Calculated properties

At the PBE+D3(BJ) level, the (1 0 0) Ag2InAlSe4 surface (space group I-4) (9.0 Å film) shows an ionization energy of 5.70 eV.
At the HSE06 level, a neutral Ga-on-Se antisite (Ga_Se) in a sheet of GaSe (36-atom cell) (remark: doubtful) shows an ionization energy of 5.02 eV.
In the lab, CsCl (Pm-3m) shows an ionisation energy of 7.71 eV (photoelectric threshold). According to PBE+D3, the (001) surface of rock-salt CsCl (space group Fm-3m) (10.3 Å film) has an ionization energy of 5.37 eV.
According to PBEsol+D3(BJ), the (11-20) surface of HgGeNAs (space group P3m1) (5.8 Å film) has an ionization energy of 4.83 eV.
At the HSE06@PBE level, the (0 1 0) Ga3AlN2P2 surface (space group Cm) (7.0 Å film) shows an ionization energy of 6.08 eV.
According to r²SCAN, the (100) surface of GaAlAs2 (space group Pmn21) (6.0 Å film) has an ionization energy of 5.47 eV.
At the r²SCAN level, the (10-10) Cs5RbCl6 surface (space group P-3m1) (12.6 Å film) shows an ionization energy of 5.63 eV.
According to PBEsol, the (0 0 1) GeSiO4 surface (space group P2_1/c) (9.4 Å film) has an ionization energy of 7.21 eV.
According to PBE+D3, a (10-10)-oriented film of ZnTe (about 11 Å thick) has an ionization energy of 5.21 eV.
At the rev-vdW-DF2 level, the (0 1 0) CdAs surface (space group Pbca) (7.8 Å film) shows an ionization energy of 4.75 eV.
According to PBE, a 2D sheet of GeSb2Se2Te2 (space group R3m) (1 layer) (remark: doubtful) has an ionization energy of 5.70 eV.
According to LDA, a sheet of ZrSn2S6 has an ionization energy of 6.81 eV.
At the PBE level, a sheet of ZnGeO2 (remark: doubtful) shows an ionization energy of 4.92 eV.
According to LDA, a sheet of PbBrI (space group P3m1) (2 layers) (remark: doubtful) has an ionization energy of 6.83 eV.
According to PBEsol, a sheet of BN has an ionization energy of 5.90 eV.
At the r²SCAN+rVV10 level, a 2D sheet of GeSb2Te4 (space group R3m) (1 layer) (remark: doubtful) shows an ionization energy of 4.70 eV.